Simulation summary

orthorhombic K1 Li1 Rb2 Te2 (Ibam, orthorhombic) by r²SCAN+rVV10 => E_hull 51 meV per atom, cohesive energy (E_coh) 2.72 eV atom⁻¹, density 3.43 g/cm3, ΔEf with SOC -1.182 eV atom⁻¹